rev-vdW-DF2 run on reaction HCl* → Cl* + H* on Al-terminated θ-CuAl2(001) precovered with 5.5 Cl per nm², cell cross-section 1.46 nm^2 finished: Cl-H distance in the transition state (breaking bond) = 1.41 Å, magnitude of the transition state's imaginary frequency (rigid slab) = 139 cm-1, net Bader charge on the adsorbate in the transition state = -0.27 e, zero-point correction to the forward barrier = -0.06 eV
rev-vdW-DF2 run on the reaction HCl* → Cl* + H* on Si-terminated ZrSi2(021) (axes c < a < b) (remark: the saddle is mainly another motion than the bond's breaking) finished: Cl-H distance in the transition state (breaking bond) = 1.30 Å, magnitude of the transition state's imaginary frequency (rigid slab) = 155 cm-1, net Bader charge on the adsorbate in the transition state = -0.04 e